Calculated properties

| Formula | System | Theory | Nearest-neighbour Ba–Se distance, charge state 0 [angstrom] | Barium displacement from the lattice site in the 0 charge state [angstrom] |
|---|---|---|---|---|
| orthorhombic GeSe | Ba(Ge) | DD-RSH-CAM | 3.11 | 0.56 |